AlSb (aluminium antimonide), Nb_Al defect, 1 in 16 | r2SCAN+rVV10 | theoretical max. energy gap near EF 1.071 eV | theoretical energy gap between occupied and unoccupied states 1.071 eV [lab value: undoped AlSb (zincblende, F-43m): band gap = 1.6 eV (0 K)]
θ-Al2Cu [I4/mcm], (101) surface, 9.4 Å film | r2SCAN+D3(BJ) | near-Fermi-level density of states (DOS, window half-width ≈ 0.2 eV) 0.372 states/eV per atom
Sc6Te2Se [C2/m, #12], (0 1 0)-oriented surface, 7.6 Å film | SCAN+rVV10 | WF 3.16 eV
Sc2I3 [C2/m, #12], neutral V_Sc defect (4-fold site), 30-atom cell, Sc-rich | r2SCAN+D3(BJ) | defect formation enthalpy ΔHf 2.43 eV
NiTiO3 [R3c], Sb substituting for Ni, 1 in 8 | mTASK (remark: not the ground state) | net magnetic moment of the simulation cell (spin only) 13 Bohr magnetons | highest spin magnetic moment among all atomic sites 1.691 Bohr magnetons
Al2PAs [R-3m], neutral As-on-P antisite, 32-atom cell | LDA | near-Fermi-level density of states (DOS, window half-width ≈ 0.4 eV) 0.330 states/eV per atom
PtPdSi4 [R-3m], (11-20) surface, 4.1 Å film | r2SCAN | near-Fermi-level density of states (DOS, window half-width ≈ 0.2 eV) 0.312 states/eV per atom
MgV2ZrO6 [R3, #146], neutral Vac_O defect (site 2 of 2), 40-atom cell | r2SCAN | net magnetic moment of the simulation cell (spin only) 16 Bohr magnetons | highest spin magnetic moment among all atomic sites 1.743 Bohr magnetons
Cd2GeAs4 [Pnma], In substituting for Ge, 1 in 4 | PBEsol | theoretical max. energy gap near EF 0.244 eV | theoretical energy gap between occupied and unoccupied states 0.000 eV
TaPt [Pmma], Fe substituting for Pt, 1 in 16 | PBEsol | substitutional energy 1.36 eV
ZnHg2Se3 [P1, #1] | r2SCAN+D3(BJ) | cell volume per atom 24.1 A^3/atom
Sc3Ru2IrAl3 [P-62m, #189], (10-10)-oriented surface, 5.9 Å film | r2SCAN+SOC | near-Fermi-level density of states (DOS, window half-width ≈ 0.2 eV) 0.553 states/eV per atom
CdO (cadmium monoxide) [P63/m, #176], (0001)-oriented surface, 7.4 Å film | HSE06 | surface energy γ 0.65 J/m² [lab value: CdO (Fm-3m): mean surface energy = 0.5 J/m² (rough surface enthalpy from heat of dissolution of powder, heat of solution calorimetry)]
MgLa2 [Cmcm, #63], (1 0 0)-oriented surface, 5.7 Å film | r2SCAN+D4 | surface energy γ 0.87 J/m²
YInSe3 [R3m, #160], I_Se defect (next to 1 In), 1 in 21 | HSE06+D3(BJ) | theoretical max. energy gap near EF 1.111 eV | theoretical energy gap between occupied and unoccupied states 0.000 eV
FeCo5Pd [R3m] | EAM (force field) | bulk elastic modulus 168 GPa